Computed values

According to ωB97M-V/SMD//B3LYP-D4, the aqueous cleavage of the Ge-Si bond of GeH2-Si on an edge of a ten-atom cage cut from silicon and capped with H, as on a (100) face, with Si elsewhere (a cluster model of SiGe) by HF2⁻ (direct mechanism with no adduct intermediate, 3 additional explicit waters, etchant concentration 1 mol/L) (remark: this method missed its lab check) has a Gibbs energy of the reactant complex relative to the separated reactants (25 °C) of 26.7 kJ/mol, a Gibbs energy of the transition state relative to the separated reactants (Ge-F forms, Ge-Si breaks and H transfer, 25 °C) of 155.5 kJ/mol and a Gibbs energy of the product complex relative to the separated reactants (25 °C) of 34.0 kJ/mol.

According to a mean-field microkinetic model on r2SCAN+rVV10//rev-vdW-DF2 (worse than guessing on published processes), ZrSi2 by thermal ALD from ZrCl4 (first pulse) and SiH3N(CH3)2 (second pulse) on the Si-terminated ZrSi2(021) surface (axes c < a < b) (doses: 10 Pa for 2 s then 100 Pa for 10 s, with 5 s purges) (remark: this model missed its lab check; some by-products' volatility is assumed; saturation is unsure, as dense layers rebuild the surface; no growth of ZrSi2, with solid Si3N4 favoured; that may be false, as this functional puts deposition too far uphill) has a net Si growth per cycle (100 °C) of 0.00 atoms/nm², a net Zr growth per cycle (100 °C) of 0.00 atoms/nm², a net Si growth per cycle (200 °C) of 0.00 atoms/nm² and a net Zr growth per cycle (200 °C) of 0.00 atoms/nm².

According to harmonic transition-state theory on rev-vdW-DF2, the reaction ScCp2Cl* → ScCp2* + Cl* on Al/Sc-terminated Al3Sc(111) precovered with 6.9 CH3 per nm² (2.03 nm² cell) (remark: this method missed its lab check on clean surfaces' barriers; may be too fast, as any rise to the separated fragments isn't counted) has a log10 of the forward rate constant in s⁻¹ (200 °C) of 1.2, a log10 of the forward rate constant in s⁻¹ (300 °C) of 3.2, a log10 of the forward rate constant in s⁻¹ (400 °C) of 4.5 and a log10 of the reaction probability per collision from the gas (300 °C, if the layer doesn't block it) of -8.4.

According to rev-vdW-DF2, the reaction Hdmap* → dmap* + H* on Al-terminated Ni2Al3(10-11) (Hdmap: 1-dimethylamino-2-propanol, dmap: 1-dimethylamino-2-propoxide) (remark: not checked against measurements) has a reaction energy (each species adsorbed separately) of -1.71 eV.

At the r2SCAN+rVV10 level, SiMe3Cl adsorbed on bare β-Si3N4(10-10) (coverage 0.76 per nm², intact) (remark: at best metastable, as a reacted form is lower in r2SCAN+rVV10) shows a shortest bond from adsorbate Cl to surface Si of 2.25 Å, a largest change in Si-Cl bond length on adsorption of 0.178 Å and a largest change in Si-C bond length on adsorption of -0.027 Å.

According to HSE06 ΔSCF on r2SCAN+rVV10 geometries, an N atom (in C7H12HfNO; bonded to 2 C and Hf, and to La of the surface) of the adsorbed product of the step O-Hf(C5H5)(NMe2)2* + H2O → O-Hf(C5H5)(NMe2)(OH)* + HNMe2 (earlier: HfCp(NMe2)3 binds at O-H and loses NMe2 as HNMe2) on hydroxylated h-La2O3(0001) with 10.0 OH nm⁻² (adsorption density 0.83 nm⁻²) (remark: not checked against measurements; one of several forms of this termination; the surface is metastable, as it has a lower form; the product may have lower forms; a little less sure, as it converged slowly) has a core-level N 1s binding-energy shift (relative to N bonded to 2 C and Hf in gaseous HfCp(NMe2)3, a mean over 3 such atoms) of -1.53 eV.

At the r2SCAN level, a Si dangling bond (backed by two Si and one Ge) with added F near the interface of nitrided SiO2 on Si0.75Ge0.25(110) strained to Si (within Si0.75Ge0.25, 0.7 Å from interface no. 1) (remark: one site in one model; the site was built around H, so may be tight; a lower structure may be missing; not checked against measurements) shows a binding energy (positive if bound) relative to a free F atom (charge 0 before and after) of 5.73 eV, a binding energy (positive if bound) relative to a free F atom (Fermi level at the VBM of Si0.75Ge0.25) of 5.73 eV, a binding energy (positive if bound) relative to a free F atom (Fermi level at mid-gap of Si0.75Ge0.25) of 5.73 eV and a binding energy (positive if bound) relative to a free F atom (Fermi level at the CBM of Si0.75Ge0.25) of 5.63 eV.

According to LAK on r2SCAN geometries, an O atom (bonded to 2 In and 2 Ga; 3.87 Å from the defect) at interstitial H (charge +1; as a hydroxyl; nearest metals Ga at 2.4 Å, Ga at 2.4 Å, In at 2.8 Å, In at 2.9 Å and Ga at 3.0 Å) in amorphous In-Ga oxide (In:Ga = 1:1) (remark: such values missed their lab check; a learned potential made the glass; includes a lasting rearrangement of the glass) has a quadrupole coupling C_Q of ¹⁷O of -1.86 MHz.

At the r2SCAN level, an O atom (bonded to 1 In, 1 Ga and 1 Zn at 1.80 to 2.10 Å) in amorphous 2:1:2 indium-gallium-zinc oxide (undefected host, quenched structure no. 5) (remark: such values missed their lab check; a learned potential made the glass; the sign means little, as η is near 1) shows a quadrupole coupling C_Q of ¹⁷O of -3.43 MHz and a field-gradient asymmetry η of 0.96.

According to r2SCAN, a Zn atom (bonded to 4 O; 3.91 Å from the defect) at an O vacancy with one H 2.6 Å away (charge -1; as H on metal; the missing O was bonded to 1 Ga and 2 Zn; the metals nearest to the vacant site are Zn at 1.4 Å, Zn at 1.5 Å, Zn at 1.8 Å, Ga at 2.5 Å and Zn at 2.9 Å) in amorphous oxide of Ga and Zn in the atomic ratio 1:5 (remark: not checked against measurements; a learned potential made the glass; it may ionize in a larger cell; metals trap two of the electrons, and in HSE06 such forms are almost never as stable as charge +1; without the cell's charged background, about 0.2 eV higher per unit of positive charge; with the core hole its sign may differ) has an initial-state Zn 1s binding-energy shift (relative to its element's mean in the defect-free film) of 0.09 eV and an initial-state Zn 1s binding-energy shift (relative to the same atom without the defect) of 0.02 eV.

According to HSE06-D3(BJ)//r2SCAN+rVV10, the etch step (*Si)GeCl3 + Cl(g) → *Si• + GeCl4(g) (Cl• breaking the last Ge-Si back bond, from the Ge side) on Si(111), with one H on each top Si atom (1.15 nm² cell) (remark: this method missed its lab check on barriers; its electronic state is in doubt; semilocal DFT tends to lower or remove radicals' barriers; without the halogen atom's spin-orbit coupling) has a transition-state energy (relative to the separated reactants) of 0.21 eV.

At the r2SCAN+rVV10 level, the reaction H(g) → H(surface) on Co(0001) surface carrying 6.3 adsorbed hydrogen atoms per nm², with no termination before adsorption (A = 0.63 nm² per surface cell) (remark: this method missed its lab check) shows a mean reaction energy (from zero up to this coverage) of -2.96 eV.

At the rev-vdW-DF2 level, the band of the O-H stretch of hydrogen-bonded OH bonded to Si (the higher in wavenumber of 2 such; one mode per cell) at the reacting site before the step Zr-O-H* + HfCl4 → Zr-O-HfCl3* + HCl (earlier: ZrCl4 binds at O-H and loses Cl as HCl, then H2O replaces the grafted group's Cl with OH, releasing HCl (three times)) on hydroxylated α-cristobalite SiO2(101) (single silanols, 4.9 OH/nm²) (A_cell = 1.6 nm²) (remark: not checked against measurements) shows an infrared intensity (per cell, field normal to the surface) of 350 km/mol.

According to r2SCAN, an O atom (bonded to 3 Ga at 1.82 to 1.95 Å) in amorphous Ga-Zn oxide (Ga:Zn = 5:1) (defect-free, quenched sample 4) (remark: such values missed their lab check; a learned potential made the glass) has a quadrupole coupling C_Q of ¹⁷O of 4.83 MHz and a field-gradient asymmetry η of 0.45.

At the HSE06 level, Pd on the Zr site (Pd_Zr) in baddeleyite (zirconium dioxide) (total magnetic moment 1 μB for q = -1 and 0 μB for q = -2, metastable configuration at q = -1) (remark: such values missed their lab check) shows a relaxation energy (charge -1, from the geometry of charge -2) of 0.91 eV, a Huang Rhys factor (charge -1, from the geometry of charge -2) of 39, an effective phonon energy (charge -1, along the -1/-2 configuration coordinate) of 18 meV, a relaxation energy (charge -2, from the geometry of charge -1) of 1.43 eV, a Huang Rhys factor (charge -2, from the geometry of charge -1) of 53 and an effective phonon energy (charge -2, along the -1/-2 configuration coordinate) of 23 meV.

At the PBE0-D3(BJ)/SMD//B3LYP-D4 level, the aqueous cleavage of the Sn-O bond of Sn(OH)3-OIn(OH)2(H2O) (a cluster model of an oxide of In, Ga, Zn or Sn, such as IGZO or ITO) by HF2⁻ (3 further explicit waters, etchant at 1 mol/L, a path on which the metal first binds the new group) (remark: this method missed its lab check; the change with temperature is unreliable; the metal has fewer neighbors than in many solids, so may react far more easily than its film; the metal may hold too few waters; ωB97M-V's barriers on metals are below measured ones; forms with a further bridge, which can be much lower, were left out) shows a log10 of the Eyring rate per bond in s⁻¹ (80 °C, 1 mol/L of etchant) of 4.0.

According to r2SCAN+rVV10, the reaction Si-O + HCl → Si-Cl + H-O of one molecule with one Si-O bond in SiOₓ glass (x = 1.75, simulated as Si40O70) (at one 1.65 Å bond picked for a low transition state, with the attacked Si bonded to 3 O and 1 Si, and the leaving O to 2 Si at an angle of 146° to the bond, at the transition state) (remark: the glass is a bond-switching model) has a Bader charge of the attacked Si of 2.32 e, a Bader charge of the leaving O of -1.55 e, a Bader charge of the molecule's Cl of -0.68 e and a Bader charge of the transferred H of 0.62 e.

According to ωB97M-V//ωB97X-D3(BJ), gaseous PH2(hmds) (name: (bis(trimethylsilyl)amino)phosphine) has a change in the cation's energy on relaxing from the neutral's geometry of -1.26 eV.

At the r2SCAN level, a Ga atom (bonded to 4 O; 3.95 Å from the defect) at an O vacancy (charge 0; the missing O was bonded to 1 In and 3 Zn; nearest metals In at 1.4 Å, Zn at 1.9 Å, Zn at 2.0 Å, Zn at 2.2 Å and Zn at 3.2 Å) in amorphous 2:1:3 indium-gallium-zinc oxide (remark: not checked against measurements; a learned potential made the glass; with the core hole its sign may differ) shows an initial-state Ga 1s binding-energy shift (relative to its element's mean in the defect-free film) of -0.01 eV and an initial-state Ga 1s binding-energy shift (relative to the same atom without the defect) of -0.13 eV.

At the r2SCAN level, an O atom (bonded to 1 In and 2 Ga; 2.70 Å from the defect) at an O vacancy holding two H (charge +2; as one H on metal and a hydroxyl; the missing O was bonded to 2 In and 2 Ga; nearest metals Ga at 1.7 Å, In at 2.3 Å, In at 2.4 Å, Ga at 2.6 Å and In at 3.5 Å) in amorphous 3:2:1 indium-gallium-zinc oxide (remark: not checked against measurements; a learned potential made the glass; without the cell's charged background, about 0.2 eV higher per unit of positive charge; with the core hole its sign may differ) shows an initial-state O 1s binding-energy shift (relative to its element's mean in the defect-free film) of 0.16 eV and an initial-state O 1s binding-energy shift (relative to the same atom without the defect) of 0.02 eV.

At the RPBE//r2SCAN+rVV10 level, bare 2×1-reconstructed diamond(100), dimers symmetric, following chlorine adsorption to 11.9 × 10¹⁴ cm⁻² (A = 1.01 nm² per surface cell) (remark: r2SCAN+rVV10 missed its lab check on level shifts; r2SCAN+rVV10's magnetism here may be an artefact) shows a shift of the vacuum level from the unmodified surface (against the potential deep in the slab) of -0.09 eV.

At the rev-vdW-DF2 level, fluorine transfer to the surface (RuF5* → RuF4* + F*) on Al-terminated RuAl(100) with an initial Al adatom density of 14.9 nm⁻² (lateral cell area: 1.07 nm²) (remark: this method missed its lab check on clean surfaces' barriers; the surface itself rearranges; it may split as it lands; the layer is metastable; further bonds break past the saddle) shows an activation barrier from the adsorbed reactant of 0.02 eV.

At the harmonic transition-state theory on rev-vdW-DF2 level, Cl transfer to the surface, SiCl3OC(CH3)(CHC(CH3)(O))* → SiCl2OC(CH3)(CHC(CH3)(O))* + Cl*, on Co/Si-terminated CoSi2(110) (remark: this method missed its lab check on barriers; a lower, chelated state may have been missed; DFT didn't follow the whole path) shows a log10 of the forward rate constant in s⁻¹ (200 °C) of 7.1, a log10 of the forward rate constant in s⁻¹ (300 °C) of 8.0 and a log10 of the forward rate constant in s⁻¹ (400 °C) of 8.6.

According to r2SCAN, an O atom (bonded to 3 Ga at 1.89 to 2.05 Å) in amorphous oxide of In and Ga in the atomic ratio 1:2 (undefected host, quenched structure no. 3) (remark: such values missed their lab check; a learned potential made the glass) has a quadrupole coupling C_Q of ¹⁷O of 5.98 MHz and a field-gradient asymmetry η of 0.36.